{"formula": "C54-TiSi2", "xc": "r²SCAN, harmonic", "lowest zone-centre optical mode frequency calculated with r2SCAN (negative if imaginary) [cm-1]": 197, "highest zone-centre mode frequency from r²SCAN, neglecting LO–TO splitting [cm-1]": 442, "softest cell-doubling zone-boundary phonon in r2SCAN (imaginary frequencies given as negative) [cm-1]": 125, "largest imaginary phonon frequency (r2SCAN, given as negative, 0 if none) [cm-1]": 0, "highest phonon frequency calculated with r2SCAN [cm-1]": 442, "average phonon frequency ⟨ω⟩ calculated with r2SCAN [cm-1]": 281}
{"formula": "Ca2AlCrO5", "sg": "Ima2", "xc": "DFT (r2SCAN)", "calculated E_gap [eV]": 2.2}
{"formula": "Mn3OF5", "sg": "C2/m", "xc": "PBEsol+DMFT at 600 K", "share of the density of states projected onto magnetic ions at the poorer edge of that gap [%]": 74}
{"formula": "Ba2Sr(BO3)2", "sg": "C2/m", "xc": "DFT (r2SCAN)", "bulk modulus B [GPa]": 81}